DFT results

PBEsol predicts that beta-AlGaO<sub>3</sub> has a lattice constant a of 12.12 Å, a lattice constant b of 3.000 Å, a lattice constant c of 5.718 Å, a density of 4.756 g/cm³, a mean distance to the nearest neighbour of 1.809 Å and a β of the conventional cell of 103.5 °.
PBE predicts that HfZrN<sub>2</sub> (hafnium zirconium nitride) (Pmmn) has a lattice constant a of 3.176 Å, a lattice constant b of 5.474 Å, a lattice constant c of 5.503 Å, a density of 10.34 g/cm³ and a mean distance to the nearest neighbour of 2.276 Å.
PBE gives Sc4IrCuAl2 (R-3m) (-1% biaxial strain in the (0001) plane) a lattice constant a of 4.643 Å, a lattice constant c of 23.07 Å, a density of 5.663 g/cm³, a mean distance to the nearest neighbour of 2.843 Å, a shortest distance from Sc to its first shell of neighbours of 2.840 Å and a longest distance from Sc to its first shell of neighbours of 2.895 Å.
PBE+D3(BJ) gives HfZrSe<sub>4</sub> (hafnium zirconium selenide) (P-3m1) (-1% equibiaxial strain in (0001)) a lattice constant a of 3.689 Å, a lattice constant c of 12.15 Å, a density of 6.793 g/cm³, a mean distance to the nearest neighbour of 2.668 Å, a shortest distance from Se to its first shell of neighbours of 2.664 Å and a longest distance from Se to its first shell of neighbours of 2.673 Å.
PBEsol gives CoCuSi<sub>4</sub> (cobalt copper silicide) (R-3m) (pressurized to 2 GPa) a lattice constant a of 3.838 Å, a lattice constant c of 18.73 Å, a density of 4.896 g/cm³, a mean distance to the nearest neighbour of 2.303 Å, a shortest distance from Co to its first shell of neighbours of 2.266 Å and a longest distance from Co to its first shell of neighbours of 2.321 Å.
PBE+D3(BJ) predicts that cinnabar-type HgSe (+1.5% equibiaxial strain in (0001)) has a lattice constant a of 4.345 Å, a lattice constant c of 9.653 Å, a density of 8.826 g/cm³, a mean distance to the nearest neighbour of 2.548 Å, a shortest distance from Hg to its first shell of neighbours of 2.548 Å and a longest distance from Hg to its first shell of neighbours of 2.548 Å. When unstrained HgSe (tiemannite, F-43m) is measured, the density is 8.26 g/cm³ (given as specific gravity of mineral).
PBE+U predicts that DyEuOsB2 (Pnma) has a lattice constant a of 6.886 Å, a lattice constant b of 5.369 Å and a lattice constant c of 10.49 Å.
PBEsol gives CuSbF<sub>4</sub> (Cmmm) (pressurized to 6 GPa) a lattice constant a of 6.748 Å, a density of 5.301 g/cm³, a mean distance to the nearest neighbour of 2.048 Å and a change in volume of -7.429 %.
PBE predicts that ZnCdSSe (P3m1) (-1% equibiaxial strain in (0001)) has a lattice constant a of 4.079 Å, a lattice constant c of 6.806 Å, a density of 4.891 g/cm³, a mean distance to the nearest neighbour of 2.435 Å, a shortest distance from S to its first shell of neighbours of 2.350 Å and a longest distance from S to its first shell of neighbours of 2.540 Å.
LDA predicts that RhIr<sub>3</sub>O<sub>8</sub> (rhodium iridium oxide) (Cmmm) (-1% equibiaxial strain in (001)) has a lattice constant a of 6.221 Å, a lattice constant b of 6.237 Å, a lattice constant c of 6.302 Å, a density of 10.97 g/cm³, a mean distance to the nearest neighbour of 1.929 Å and a shortest distance from O to its first shell of neighbours of 1.925 Å.
PBEsol predicts that RuNbO<sub>4</sub> (ruthenium niobium oxide) (Cmmm) (+1.2% axial strain in the [010] direction) has a lattice constant a of 6.506 Å, a lattice constant b of 6.675 Å, a lattice constant c of 3.076 Å, a density of 6.413 g/cm³, a mean distance to the nearest neighbour of 1.999 Å and a shortest distance from Ru to its first shell of neighbours of 1.987 Å.
PBEsol predicts that Al<sub>3</sub>Ga<sub>2</sub>P<sub>2</sub>As<sub>3</sub> (R3m) (+2% axial strain in the [1-100] direction) has a lattice constant a of 4.005 Å, a lattice constant c of 48.19 Å, a density of 3.824 g/cm³, a mean distance to the nearest neighbour of 2.408 Å, a shortest distance from As to its first shell of neighbours of 2.437 Å and a longest distance from As to its first shell of neighbours of 2.458 Å.